DFT results

r2SCAN predicts that W(Mg) in magnesium aluminium oxide spinel has a r_min(W–O), charge state q = 0 of 1.94 Å, a tungsten displacement from the lattice site in the 0 charge state of 0.33 Å, a r_min(W–O), charge state q = -2 of 2.00 Å and a tungsten displacement from the lattice site in the -2 charge state of 0.52 Å.